Simulation summary

Formula; Symmetry; System; Theory; Remark; Anisotropic hyperfine constant b of ⁹³Nb (A∥ = a + 2b) [MHz]
monoclinic HfO2; P21/c; Nb on Hf's site next to S on O's site, charge 0, spin 1/2, on the O site with 3 Hf at a mean 2.08 Å, about C1 symmetry, nucleus: Nb with 6 O at 2.09 to 2.23 Å and 1 S at 2.31 Å, part of the defect and with the most spin; DD-PBE0 on HSE06 geometries; "transition-metal guests' couplings missed their lab check; the orbital term is left out, and may be large"; -90.4